## Rh(111) bearing 4.0 terrace Br per nm², etch step *RhBr2 + *Br → RhBr3(g) (the Rh is an adatom, and takes Br from the terrace), 0.99 nm² supercell
r2SCAN+rVV10 results
remark: r2SCAN+rVV10's magnetism here may be an artefact; the saddle may be that of another motion
Rh-Br separation at the saddle point (bond formed in the reaction): 4.07 Å
lower bound on the magnitude of the transition-state imaginary frequency: 20 cm^-1